Calculated properties

Within HSE06 ΔSCF on r²SCAN+rVV10 geometries, a C atom (bonded to 3 H and C; 2.2 Å above the adsorbate-free surface's top heavy atom; one of 2 alike) of intact adsorbed GaEt3 on clean (1̄11) face of HfO₂ in the monoclinic phase (θ = 0.76 nm⁻²) (remark: not checked against measurements) is found to have a core-level C 1s binding-energy shift (relative to C bonded to 3 H and C in gaseous GaEt3) of -1.06 eV.
Within HSE06 ΔSCF on r²SCAN+rVV10 geometries, a C atom (in a molecule with no bond to the surface; bonded to H, O and C) of intact adsorbed benzaldehyde on amorphous SiO₂ with 4.1 OH groups/nm² (θ = 0.69 nm⁻²) (remark: not checked against measurements; one small patch, and a learned potential made the glass; the surface is metastable, as it has a lower form; at best metastable, as a reacted form is lower) is found to have a core-level C 1s binding-energy shift (relative to C bonded to H, O and C in gaseous benzaldehyde) of 0.20 eV.
Within r²SCAN ΔSCF on r²SCAN+rVV10 geometries, a C atom (in C5H8O2; bonded to 2 C and O) of reacted acetylacetone (enol) (inserted into a surface Si-Si bond) on dimerized Si(100) (2×1) fully covered by NH₂/H pairs, one per dimer, with the NH₂ groups in line along one side of the row (θ = 0.85 nm⁻²) (remark: not checked against measurements; other products may be lower) is found to have a core-level C 1s binding-energy shift (relative to C bonded to O and 2 C in gaseous Hacac, 1.31, 1.38 and 1.49 Å from its heavy neighbours) of -2.55 eV, an initial-state part of the C 1s shift (relative to C bonded to O and 2 C in gaseous Hacac, 1.31, 1.38 and 1.49 Å from its heavy neighbours) of -0.88 eV and a final-state (screening) part of the C 1s shift (relative to C bonded to O and 2 C in gaseous Hacac, 1.31, 1.38 and 1.49 Å from its heavy neighbours) of -1.67 eV.
A C atom (bonded to 2 H and 2 C) of intact adsorbed EtCOOH on amorphous Al₂O₃ with 7.2 OH groups/nm² (θ = 0.90 nm⁻²) was studied in PBEsol ΔSCF on r²SCAN+rVV10 geometries (remark: not checked against measurements; one small patch, and a learned potential made the glass; the surface is metastable, as it has a lower form), where its core-level C 1s binding-energy shift (relative to C bonded to 2 H and 2 C in gaseous EtCOOH) equals -0.35 eV.
Within PBEsol ΔSCF on r²SCAN+rVV10 geometries, a C atom (bonded to 3 H and Al, and to Ru of the surface; one of 2 alike) of intact adsorbed AlMe2(OiPr) on clean Ru(0001) surface (θ = 0.99 nm⁻²) (remark: not checked against measurements; at best metastable, as a reacted form is lower) is found to have a core-level C 1s binding-energy shift (relative to C bonded to 3 H and Al in gaseous AlMe2(OiPr), after adding the adsorbate-free surface's work function) of -0.94 eV.
A C atom (bonded to 2 H, O and C) of intact adsorbed BuOH on Mo(110)-(2×1) with 0.5 ML of O in threefold hollow sites (θ = 0.89 nm⁻²) was studied in r²SCAN ΔSCF on r²SCAN+rVV10 geometries (remark: not checked against measurements), where its core-level C 1s binding-energy shift (relative to C bonded to 2 H, O and C in gaseous BuOH, after adding the adsorbate-free surface's work function) equals -0.39 eV, its initial-state part of the C 1s shift (relative to C bonded to 2 H, O and C in gaseous BuOH, after adding the adsorbate-free surface's work function) equals 1.77 eV and its final-state (screening) part of the C 1s shift (relative to C bonded to 2 H, O and C in gaseous BuOH, after adding the adsorbate-free surface's work function) equals -2.16 eV.